Calculated properties

formula & symmetry & case & theory & remark & result \\
\hline
tetragonal GdTeF & #129 & - & GGA-PBEsol & doubtful: the gap is so narrow that the bands may be crossed or inverted & computed bandgap energy 0.11 eV \\
KRb3In4Pb2Sn2 & I4mm & - & HSE & - & computed bandgap energy 0.00 eV \\
orthorhombic TiSi3C4 & #38 & uniaxially strained by +0.75% along [010] & DD-r²SCANH & - & computed direct gap E_g,dir 2.524 eV \\
cubic PdScAs & #216 & - & DFT-LDA & - & average volume per atom 18.0 A^3/atom \\